Computed values

* (La, Li) co-doped rutile TiO₂ (1 Ti-site La and 1 interstitial Li in 16 f.u.), most favorable arrangement found, P1 symmetry, no external stress: HSE06 on r²SCAN+rVV10 geometries (remark: not checked against measurements; the rutile cell is partly reconstructed; the rutile cell can't hold a distortion that may lower it) theoretical bandgap 3.58 eV
* Hf₀.₅Zr₀.₅O₂ with the monoclinic P21/c structure and dual cation substitution by Sr (6.25%) and W (6.25%), cell and ions relaxed to zero stress, single Hf₁₄Zr₁₄Sr₂W₂O₆₄ SQS cell: DFT-HSE06 (remark: not checked against measurements) theoretical bandgap (counting any defect levels) 3.99 eV
* (Zn, Ti)-codoped w-AlN with Zn on 16.7% and Ti on 16.7% of cation sites, film orientation (0001), biaxial strain -2%, one Al₃₂Zn₈Ti₈N₄₈ SQS, switching path: uniform, via layered hexagonal: HSE06 on r²SCAN+rVV10 geometries theoretical bandgap (at the transition state) 1.79 eV
* perovskite SrHfO₃ with 1 Zn and 2 Nb both substituting for Hf per 8 formula units, lowest-energy configuration found, relaxed to zero stress, space group P1̄: HSE06 on r²SCAN+rVV10 geometries (remark: not checked against measurements) theoretical bandgap 3.93 eV